[GGA-PBEsol] MgPb2Se3 in P-3m1, +2.4% biaxial strain in the (0001) plane: lowest optical phonon at the zone centre (negative if imaginary) = 48.85 cm⁻¹, mean lattice thermal conductivity at 300 K = 0.949 W/(m K), lattice thermal conductivity across the c axis at 300 K = 0.891 W/(m K), lattice thermal conductivity along the c axis at 300 K = 1.065 W/(m K), mean lattice thermal conductivity at 300 K with a single isotope of each element = 0.951 W/(m K)
[GGA-PBEsol] CaAl2O4 in P21/m, -1.2% uniaxial strain along [100]: lowest optical phonon at the zone centre (negative if imaginary) = 155.9 cm⁻¹, mean electronic relative permittivity = 3.308, long-wavelength refractive index (mean over directions) = 1.819; vs experiment: unstrained CaAl2O4 (P21/c): refractive index = 1.643 (at 589 nm)
[GGA-PBEsol] tetragonal Pd₅SnGe in P4/mmm: lowest optical phonon at the zone centre (negative if imaginary) = 89.85 cm⁻¹, resistivity from phonons at 300 K (in the basal plane) = 12.65 μΩ cm, resistivity from phonons at 300 K (along c) = 10.27 μΩ cm, electron-phonon coupling constant λ = 0.113, electrons' mean free path at 300 K = 26.40 nm
[HSE06 hybrid DFT] monoclinic Co₂SbAsTe₂ in P2₁: lowest optical phonon at the zone centre (negative if imaginary) = 102.0 cm⁻¹